1. amorphous SiO2 with 4.1 OH per nm², reaction [C5H13O2Si]* + Ru(dmbd)(CO)3 → [C5H13O2Si]Ru(dmbd)(CO)2* + CO (Ru(dmbd)(CO)3 = tricarbonyl(2,3-dimethylbutadiene)ruthenium) at a full inhibitor layer of trimethoxy(propyl)silane (bound by Si(nPr)(OMe)3 + H* → SiC5H13O2* + CH4O; 2.8 per nm²), less one molecule per cell,, 1.45 nm² cell: HSE06-D3(BJ)//r²SCAN+rVV10 (remark: not checked against measurements; an unconfirmed saddle; one patch of a glass that a learned potential made; the slab has a lower form) TS energy relative to separated reactants 1.20 eV, ΔE‡ (from the adsorbed state) 2.12 eV
2. amorphous Si$_3$N$_4$ with surface densities of 4.3 NH$_2$ and 4.3 NH per nm², reaction [C5H7O2]* + MoO2Cl2 → Cl* + [C5H7O2]MoO2Cl at a full inhibitor layer of acetylacetone (enol) (bound by Hacac + NH2* → C5H7O2* + NH3; 3.4 per nm²), less one molecule per cell,, 1.16 nm² cell: r²SCAN+rVV10 (remark: not checked against measurements; its edge-sharing tetrahedra may be unusually reactive; one patch of a glass that a learned potential made; the slab has a lower form) TS energy relative to separated reactants 1.69 eV, ΔE‡ (from the adsorbed state) 2.71 eV, reaction energy from the separated reactants to the adsorbed products -0.08 eV, ΔE$_r$ for non-interacting reactants going to non-interacting products 0.04 eV
3. Ru(0001) (clean surface), reaction [C2H5O]* + HfCp(NMe2)3 → NMe2* + [C2H5O]Hf(C5H5)(NMe2)2 (HfCp(NMe2)3 = (cyclopentadienyl)tris(dimethylamido)hafnium) at a full inhibitor layer of ethanol (bound by EtOH → C2H5O* + ½ H2; 5.7 per nm²), less one molecule per cell,, 1.57 nm² cell: rev-vdW-DF2//r²SCAN+rVV10 (remark: not checked against measurements; from a constrained structure, not a true saddle; the products lie above the transition state) TS energy relative to separated reactants 0.50 eV
4. amorphous HfO$_2$ surface with an OH density of 6.7 nm⁻², reaction O-H* + HfCl4 → O-HfCl3* + HCl at a full inhibitor layer of trimethoxy(propyl)silane (bound by Si(nPr)(OMe)3 + H* → SiC5H13O2* + CH4O; 2.5 per nm²), 1.19 nm² cell: HSE06-D3(BJ)//r²SCAN+rVV10 (remark: not checked against measurements; from a constrained structure, not a true saddle; one patch of a glass that a learned potential made; the true top may be higher) TS energy relative to separated reactants 0.50 eV, ΔE‡ (from the adsorbed state) 1.60 eV, increase in TS energy caused by the inhibitor, relative to the uninhibited surface, each at its best site 2.26 eV
5. W(110) (clean surface), reaction Hf(NMe2)4 → C8H23HfN4* + H* (by C-H scission; Hf(NMe2)4 = tetrakis(dimethylamido)hafnium) at a full inhibitor layer of trimethoxy(propyl)silane (bound by Si(nPr)(OMe)3 → SiC5H13O2* + CH2O* + ½ H2; 2.0 per nm²), less one molecule per cell,, 1.48 nm² cell: rev-vdW-DF2//r²SCAN+rVV10 (remark: not checked against measurements; the reference layer relaxed to a lower form) TS energy relative to separated reactants -1.17 eV, ΔE‡ (from the adsorbed state) 0.39 eV, increase in TS energy caused by the inhibitor, relative to the uninhibited surface, each at its best site 1.87 eV, reaction energy from the separated reactants to the adsorbed products -2.47 eV
6. fluorosilicate glass (SiOF) with 7% F (modelled as Si36F8O68), reaction Si-F + HF → Si-F + HF of one molecule with one Si-F bond, lowest found in a search over such bonds: rev-vdW-DF2 on r²SCAN+rVV10 geometries (remark: barely checked against measurements; the glass is a bond-switching model; probably about 0.2 eV too low, to judge by coupled cluster on molecules) ΔE‡ (relative to the separated gas molecule and glass) 0.95 eV
7. Cu(111) (clean surface), reaction SiH3(NiPr2) → SiH2(NiPr2)* + H* (SiH3(NiPr2) = (diisopropylamino)silane) at a full inhibitor layer of butanethiol (bound by BuSH → C4H9S* + ½ H2; 6.1 per nm²), 1.48 nm² cell: optB88-vdW//r²SCAN+rVV10 (remark: not checked against measurements; a surface atom is drawn up, over an unknown barrier; from a constrained structure, not a true saddle) TS energy relative to separated reactants 2.67 eV, ΔE‡ (from the adsorbed state) 3.21 eV
8. Si$_{40}$O$_{40}$N$_{18}$C$_{10}$H$_{14}$ model of amorphous SiOCN with 11 at.% hydrogen, reaction Si-O + H2 → Si-H + H-O of one molecule with one Si-O bond, at one 1.67 Å bond picked for a low transition state, with the attacked Si bonded to 3 O and 1 C, and the leaving O to 2 Si at an angle of 158° to the bond: PBE0-D3(BJ) on r²SCAN+rVV10 geometries (remark: barely checked against measurements; the glass is a bond-switching model; other bonds change too; probably about 0.2 eV too low, to judge by coupled cluster on molecules; the highest of 2 saddles) ΔE‡ (relative to the separated gas molecule and glass) 1.69 eV, activation energy relative to the molecule's lowest-energy state next to the bond 1.85 eV